| Compound | Symmetry | Functional | Result |
|---|---|---|---|
| MgZn2O3 | Cmc21 | HSE06 hybrid DFT | ΔHf -1.9 eV per atom |
| CaBiO2Br | P21/m | r2SCAN+rVV10 | density 5.80 g/cc; energy above the convex hull of competing phases 22 meV/atom; crystal binding energy relative to isolated atoms 4.53 eV per atom |
| LiBeP | P63mc | r2SCAN+rVV10 | ΔHf -0.6 eV per atom |
| Na2Ti2As2H | I4/mmm | r2SCAN+rVV10 | ΔHf -0.8 eV per atom |
| NaSrSCl | P4/mmm | the Bethe-Salpeter equation (on r2SCAN's bands) | BSE binding energy of the lowest singlet exciton 0.643 eV; exciton singlet–triplet splitting 139.5 meV |
| K3Au2C6 | P-3m1 | r2SCAN+rVV10, from the optical spectrum | ħω_p (Drude) 2.92 eV |
| BaSr2GeBr2 | P-3m1 | r2SCAN+rVV10 | ΔHf -1.5 eV per atom |
| BaLaIn2 | Pmma | r2SCAN meta-GGA | net magnetic moment μ 0.0 μB per atom |